Computed values

We ran harmonic transition-state theory on r²SCAN+rVV10//rev-vdW-DF2 on the conversion of adsorbed HfF2 and adsorbed hydrogen into adsorbed HfF and adsorbed HF on Hf/N-terminated HfN(100) (remark: the same calculation in rev-vdW-DF2 missed its lab check on barriers; freeing the products takes more than this barrier; the path's real top is probably higher; only an estimate, as no saddle converged; a reactant or product has no intact minimum) and found that its log10(k_f/s⁻¹) at 200 °C, per site at unit coverages is -23.0, its log10(k_f/s⁻¹) at 300 °C, per site at unit coverages is -16.7 and its log10(k_f/s⁻¹) at 400 °C, per site at unit coverages is -12.3.
When CdS (cadmium sulfide) (F-43m, #216) (under (111)[1-10] shear, all other stress components relaxed) is calculated with r²SCAN, the length of the most stretched Cd–S bond at 0% shear strain is 2.544 angstrom, the length of the most stretched Cd–S bond at 1.4% shear strain is 2.544 angstrom, the length of the most stretched Cd–S bond at 3.5% shear strain is 2.545 angstrom, the length of the most stretched Cd–S bond at 7% shear strain is 2.546 angstrom, the length of the most stretched Cd–S bond at 10.5% shear strain is 2.548 angstrom and the length of the most stretched Cd–S bond at 14% shear strain is 2.552 angstrom.
We ran RPBE//r²SCAN+rVV10 on the reaction Ba(py)2* + 2 F* → Ba vacancy + BaF2(py)2(g) (py = pyridine) at a top Ba atom (originally bonded to 7 F) on BaF2(111) (1.48 nm² cell) (remark: not checked against measurements; a state may be metastable) and found that its ΔE_des of the etch product is 3.20 eV.
When Ni (nickel) (Fm-3m, #225) (under [100] uniaxial tensile stress) is calculated with PBEsol (remark: past the first instability in PBEsol), the true stress at 15% elongation is 27.1 GPa, the true stress at 17.5% elongation is 30.1 GPa, the true stress at 20% elongation is 32.6 GPa, the true stress at 22.5% elongation is 35.0 GPa, the true stress at 25% elongation is 37.1 GPa and the true stress at 27.5% elongation is 38.7 GPa.
When a shorted capacitor of polar (Pca21) HfO2 (001) between Ti-ended TiN(111) electrodes (8 cation planes thick, rock-salt TiN strained to fit the film, abrupt single-domain model, polarization counted from cubic fluorite, with 1/2 O added for each outermost cation at its top interface, polarized away from the top interface, planes counted from the interface that the polarization points away from) is calculated with r²SCAN+rVV10 (remark: not checked against measurements), the out-of-plane polar cation–anion displacement in cation layer 7 is 0.30 angstrom.
We ran r²SCAN+rVV10 on a gain peak (mostly the O-H stretch of weakly hydrogen-bonded OH bonded to two Zr) in the infrared difference spectrum (after less before, reacting groups only, field normal to the surface, 20 cm-1 line width) of the step O-H* + HfCl4 → O-HfCl3* + HCl on hydroxylated monoclinic ZrO2(-111), with 4.5 bridging OH per nm² (1.3 nm² cell) (remark: not checked against measurements; the product may have lower forms) and found that its IR band strength gained per cell, quoted for a single line with the same peak height is 1.6 km/mol.
When N-on-O substitutional defect near the amorphous Al2O3/amorphous InGaZnO4 heterointerface (2.6 Å deep in the a-Al2O3 layer measured from interface 2, bonded to 2 Al) is calculated with TASK (remark: one site in one model; shallow levels aren't counted; includes a wider rearrangement of the stack; a more oxidized form may be more stable; a charge that is stable in HSE06 wasn't tried in r2SCAN; its depth differs with its charge), the preferred charge state for a Fermi level at the valence band top of amorphous InGaZnO4 is 5 e and the stable charge state at the CBM of amorphous InGaZnO4 is -1 e.
We ran optB88-vdW//rev-vdW-DF2 on SiH2I on Si-terminated MnP-type RhSi(011) (cell axes b < a < c) pre-covered with 8.2 I/nm² (in-plane cell area 1.58 nm²) (remark: the same calculation in rev-vdW-DF2 missed its lab check on clean surfaces; the layer rearranges into a higher form than its reference, and a lower one may exist; an adsorbed state may be short-lived) and found that its formation energy referenced to gas-phase SiH4, HI and H2 is -0.06 eV and its change in adsorption energy relative to the clean surface (positive = weaker binding) is 2.17 eV.
When the band of the Si-N stretch of NH bonded to Hf and Si (mixed with the bend of NH bonded to Hf and Si; one mode per cell) at the reacting site after the step N-H* + HfCl4 → N-HfCl3* + HCl on amorphous Si3N4 slab bearing 4.3 NH2 and 4.3 NH per square nanometer of surface (in-plane cell area of 1.2 nm²) is calculated with PBEsol (remark: one small patch, and a learned potential made the glass; the product may have lower forms), the average bond length for the stretching mode is 1.713 angstrom.
We ran one-shot HSE06 on r²SCAN+rVV10 orbitals and geometries on an unsupported w-AlN(10-10) film (P6_3mc, 6 cation layers) (3×2 cell, bare, 1 Sc_Al per 92 Å² cell, dopants in the second cation layer) (remark: not checked against measurements) and found that its solution energy (taking up rock-salt ScN and giving off wurtzite AlN) is 1.119 eV per Sc.
We ran DD-RSH-CAM on interstitial K in 1T-HfS2 (P-3m1) (remark: a lower state may be missing; this method missed its lab check) and found that its highest stable charge q is 1 e and its lowest stable charge state is 0.00 e.
We ran r²SCAN on Cu substituting for Al at the Σ5 (310)[001] symmetric tilt grain boundary in θ-CuAl2 (1.1 at/nm² of solute) (remark: may include another fault beside the boundary) and found that its shortest Cu–Al interatomic distance is 2.44 angstrom, its smallest distance between two Cu atoms is 2.49 angstrom, its net Bader charge of the Cu solute atom is -1.40 e and its increase in normal expansion over the pure, solute-free grain boundary is -0.06 angstrom.
When the dissociation of adsorbed CH3CHCHC into adsorbed CH2CHCHC and H on Rh(100) is calculated with harmonic transition-state theory on optB88-vdW//rev-vdW-DF2 (remark: the same calculation in rev-vdW-DF2 missed its lab check on barriers), the log10 k_f(200 °C) in s⁻¹ is 6.9, the log10 k_f(300 °C) in s⁻¹ is 7.8, the log10 k_f(400 °C) in s⁻¹ is 8.5 and the log10 of the reverse reaction rate per site in s⁻¹ at unit coverages and 300 °C is 6.6.
When Al at an interstitial site in 4H-silicon carbide (P63mc, #186) (polytype 4H, defect charge +1, defect conc. 1E20/cm3, excl. free-carrier scattering) is calculated with r²SCAN + T-matrix and Boltzmann transport (remark: this method missed its lab check on dopants that give free carriers; the defect's scattering is probably a little low), the average phonon-defect scattering rate at 2 THz is 0.29 ns⁻¹, the average phonon-defect scattering rate at 3 THz is 1.7 ns⁻¹, the average phonon-defect scattering rate at 4 THz is 7.5 ns⁻¹, the average phonon-defect scattering rate at 6 THz is 130 ns⁻¹, the average phonon-defect scattering rate at 8 THz is 150 ns⁻¹ and the average phonon-defect scattering rate at 12 THz is 180 ns⁻¹.
When a complex of Al substituting for Ge and Si substituting for Ge in quartz-type germanium dioxide (defect charge 0, electron spin 1/2, point symmetry ~C1) is calculated with r²SCAN on HSE06 geometries (remark: HSE06, which gave the structure, may spread the hole too far), the total spin population on the Al atoms is -0.01 electrons, the total spin population on the Ge atoms is -0.01 electrons, the total spin population on the O atoms is 1.03 electrons and the total spin population on the Si atoms is 0.00 electrons.
When an O atom (bonded to 2 In and 1 Ga; 2.80 Å from the defect) at an O vacancy holding one H (charge +1; as H on metal; the missing O was bonded to 3 In and 1 Zn; nearest metals In at 2.1 Å, In at 2.2 Å, Zn at 2.2 Å, In at 2.4 Å and Ga at 2.9 Å) in amorphous In-Ga-Zn-O (In:Ga:Zn = 3:1:1) is calculated with r²SCAN (remark: such values missed their lab check; a learned potential made the glass), the C_Q(¹⁷O) is 5.90 MHz and the η (EFG) is 0.33.
When an ordered monolayer of the phosphonic acid C12H24F3O3P (R-PO(OH)2 → RPO3H* + ½ H2, R = 12,12,12-trifluorododecyl) on clean gold (111) surface (grafting density 3.43 molecules/nm², 1 per simulation cell) is calculated with rev-vdW-DF2 (remark: this kind of calculation missed its lab check; such tilts were far too large; without the herringbone reconstruction), the tail-group tilt (from surface normal) is 52 deg.
When an O atom (bonded to 3 In and 1 Ga; 3.75 Å from the defect) at an O vacancy with one H 3.6 Å away (charge -1; as H on metal; the missing O was bonded to 2 In, 1 Ga and 1 Zn; the metals nearest to the vacant site are Zn at 1.8 Å, In at 1.8 Å, Zn at 2.5 Å, In at 2.7 Å and In at 3.5 Å) in amorphous In-Ga-Zn-O (In:Ga:Zn = 4:1:1) is calculated with r²SCAN (remark: not checked against measurements; a learned potential made the glass; it may ionize in a larger cell; metals trap two of the electrons, and in HSE06 such forms are almost never as stable as charge +1; without the cell's charged background, about 0.2 eV higher per unit of positive charge; with the core hole its sign may differ), the initial-state O 1s binding energy relative to the average for oxygen in the defect-free film is 0.05 eV and the ΔE_B(O 1s, initial state) with respect to the same site in the defect-free cell is 0.09 eV.
When As substituting for In in ZB indium phosphide (defect charge +1, spin moment 1 μ_B, 1×10²⁰ defects per cm³, phonon-electron scattering not included) is calculated with r²SCAN + T-matrix and Boltzmann transport (remark: this method missed its lab check on dopants that give free carriers; the defect's scattering is probably a little low; leaves out scattering by the defect's spin or reorientation), the κ_lat at room temperature with the defect modeled as a pure force-constant perturbation is 21.0 W/m-K.
We ran rev-vdW-DF2 on C2H5 adsorbates on η2-CuAl(001) with Al/Cu termination, b < c < a axis convention (in-plane cell area 1.23 nm²) (remark: not checked against measurements) and found that its adsorbate formation energy averaged over the layer, 0.8 nm⁻², with chemical potentials set by CH4(g) and H2(g) is 0.63 eV, its adsorbate formation energy averaged over the layer, 2.4 nm⁻², with chemical potentials set by CH4(g) and H2(g) is 0.69 eV, its adsorbate formation energy averaged over the layer, 3.2 nm⁻², with chemical potentials set by CH4(g) and H2(g) is 0.70 eV, its adsorbate formation energy averaged over the layer, 4.1 nm⁻², with chemical potentials set by CH4(g) and H2(g) is 0.72 eV, its adsorbate formation energy averaged over the layer, 4.9 nm⁻², with chemical potentials set by CH4(g) and H2(g) is 0.81 eV and its adsorbate formation energy averaged over the layer, 5.7 nm⁻², with chemical potentials set by CH4(g) and H2(g) is 0.89 eV.
We ran HISS on a Si dangling bond (backed by two Si and one Ge) with added Cl near the interface of HfO2/SiO2 on Si0.5Ge0.5(001) strained to Si (0.6 Å from interface 1 into the Si0.5Ge0.5, whose upper (001) face abuts SiO2) (remark: one site in one model; the site was built around H, so may be tight; a lower structure may be missing; not checked against measurements) and found that its energy released on binding a free Cl atom, with the defect in charge state 0 both before and after is 4.07 eV, its binding energy relative to an isolated Cl atom (positive if bound) with the Fermi level at the valence band maximum of Si0.5Ge0.5 is 4.07 eV, its chlorine binding energy referenced to the isolated atom (Fermi energy at the center of the Si0.5Ge0.5 bandgap, positive if favorable) is 4.07 eV and its binding energy with respect to free atomic chlorine for a Fermi level at the Si0.5Ge0.5 conduction-band edge (positive means favourable) is 3.70 eV.
When Cl_i diffusion in Ta2C (tantalum hemicarbide) (P-3m1, #164) (kick-out configuration with Cl in place of C at the energy minimum, taken at the highest saddle for 3D migration, with 6 Ta and 1 C around Cl and host C away from the lattice positions) is calculated with r²SCAN (remark: rough, from a coarse k-mesh), the V_rel is 17.7 Å3.
We ran r²SCAN+rVV10 on a germanium dangling bond back-bonded to three germanium atoms near the interface of GeO2 with Ge(001) (1.5 Å into the Ge from interface 2, total charge 0, reaction: Ge-H + HF → Ge-F + H2) (remark: one path at one site in one model; not checked against measurements) and found that its transition-state energy relative to the isolated neutral passivated site and gas-phase HF is 1.39 eV, its FS energy vs. lone neutral passivated center and HF(g) is -0.23 eV and its total-energy change from separated reactants to separated products is -0.34 eV.
We ran HSE06 on a complex of C substituting for O and C substituting for O in HfO2 (hafnium oxide) (Pca21, #29) (charge -1, spin 1/2, on the O site with 4 Hf at a mean 2.18 Å and the O site with 4 Hf at a mean 2.18 Å, about C1 symmetry, nucleus: Hf with 6 O at 2.05 to 2.27 Å and 1 C at 2.33 Å, 3.56 Å from the atom with the most spin) (remark: hardly checked against measurements for such a metal; the electron may be partly the host's own; the orbital term is left out, and may be large; the isotropic part lacks core polarization) and found that its ¹⁷⁷Hf Fermi contact hyperfine interaction is 76.3 MHz and its dipolar ¹⁷⁷Hf hyperfine coupling constant T (A∥ = a_iso + 2T) is 4.15 MHz.
We ran rev-vdW-DF2 on the Sn_n cluster (n = 4) on a clean wurtzite ZnO(10-10) slab (lowest-energy isomer identified, without surface reaction) (remark: the same calculation in r2SCAN+rVV10 missed its lab check; rests on an intact structure that is metastable against reacting with the surface) and found that its binding energy per atom relative to isolated adatoms (positive = bound) is 0.63 eV and its ΔE for detaching one adatom to infinite separation on the surface is 0.61 eV.
We ran r²SCAN+rVV10 on the band of the torsion of OH bonded to Hf (one mode per cell) at the reacting site before the step Hf-O-H* + TiCl4 → Hf-O-TiCl3* + HCl (earlier: HfCl4 binds at O-H and loses Cl as HCl, then H2O replaces the grafted group's Cl with OH, releasing HCl (three times)) on α-cristobalite SiO2(101) slab bearing 4.9 single silanols (≡Si-OH) per square nanometer of surface (in-plane cell area of 1.6 nm²) (remark: not checked against measurements; less sure, as it couples to atoms that were held) and found that its surface-normal component of the infrared intensity per cell is 23 km/mol.
We ran LAK on r²SCAN geometries on an O atom (bonded to 2 In and 2 Zn; 2.69 Å from the defect) at an O vacancy with one H 2.3 Å away (charge -1; as H on metal; the missing O was bonded to 1 In and 2 Ga; the metals nearest to the vacant site are Ga at 1.5 Å, Zn at 1.6 Å, Zn at 2.3 Å, Ga at 2.5 Å and Ga at 3.0 Å) in amorphous InGaZnO4 (a-InGaZnO4) (remark: such values missed their lab check; a learned potential made the glass; metals trap two of the electrons, and in HSE06 such forms are almost never as stable as charge +1) and found that its C_Q(¹⁷O) is 2.32 MHz.
We ran ωB97M-V/SMD//B3LYP-D4 on the second intermediate in the aqueous cleavage of the Ge-O bond of Ge(OH)3-OSiH3 (a cluster model of SiGe's oxide) by OH⁻ (4 further explicit waters, etchant at 1 mol/L, associative path; at this point: adduct) and found that its bond order (Wiberg) of the Ge–O linkage to the departing fragment is 0.52, its intrinsic atomic orbital (IAO) charge on the Ge center is 1.71 e and its IAO charge q(O) of the leaving atom is -1.00 e.
When Ni on Al's site in wurtzite AlN (P63mc) (charge -2, spin 1/2, about Cs symmetry, nucleus: Ni with 4 N at 2.06 to 2.18 Å, part of the defect and with the most spin) is calculated with r²SCAN on HSE06 geometries, the atomic spin population (Voronoi partitioning) is 0.954 electrons.
When the gas-phase reaction SiHCl2F + HF → SiHClF2 + HCl is calculated with CCSD(T)//ωB97X-D3(BJ) (remark: the same calculation in ωB97M-V missed its lab check on activation energies), the ΔH‡ (298 K, singlet path, vs. separated reactants) is 110.5 kJ/mol.
When a Ga dangling bond back-bonded to three N atoms near the Al2O3/Al0.25Ga0.75N(0001) interface (0.9 Å into the Al0.25Ga0.75N from interface 1, the Ga face, (0001), of Al0.25Ga0.75N against Al2O3, total charge 0, reaction: among the atoms of Ga-F + H2O, a step that breaks Ga-F, O-Al, Al-F and O-H and forms O-H, Al-O and Al-F) is calculated with RPBE (remark: one path at one site in one model; a more direct path may be much lower; the reactants have a lower arrangement; not checked against measurements), the E_a (forward) is 0.90 eV.
We ran LC-ωPBE-D3(BJ)/SMD//B3LYP-D4 on the aqueous cleavage of the Si-Si bond of SiH2-SiH2 in the ring SiH2(SiH2)5 (a cluster model of amorphous silicon) by HF (microsolvated by 3 extra waters, 1 mol/L etchant, associative route) (remark: this method missed its lab check; the change with temperature is unreliable) and found that its base-10 logarithm of the per-bond Eyring rate in s⁻¹ at 80 °C and an etchant concentration of 1 mol L⁻¹ is -5.4.